| formula | space group | case | functional | remark | result |
|---|---|---|---|---|---|
| rhombohedral InNaTe<sub>2</sub> | R-3m | - | hybrid DFT (HSE06) | - | theoretical energy gap 0.52 eV |
| hexagonal AgLa<sub>3</sub>SiSe<sub>7</sub> | P6<sub>3</sub> | - | r²SCAN+rVV10 | - | formation energy from the elements -1.68 eV/atom |
| monoclinic CuBF<sub>5</sub> | C2/c | - | DFT (r2SCAN) | - | formation energy from the elements -2.53 eV/atom |
| YNiAl2 | Cmcm | (170) surface, no spin | DFT (r2SCAN) | - | surface energy 1.55 J/m2 |
| tetragonal Sc<sub>5</sub>Te<sub>4</sub> | I4/m | - | r²SCAN+rVV10 | - | theoretical energy gap 0.00 eV |
| A15 AuTa<sub>3</sub> | - | - | r²SCAN+rVV10 | the magnetic order is undecided | total magnetic moment per atom 0.11 Bohr magnetons per atom |
| trigonal Ta<sub>2</sub>CCl<sub>2</sub> | P-3m1 | - | DFT (r2SCAN) | - | total magnetic moment per atom 0.00 Bohr magnetons per atom |
| orthorhombic MoTa<sub>4</sub>S<sub>10</sub> | Cmcm | - | r²SCAN+rVV10 | - | volume 19.2 Å^3/atom |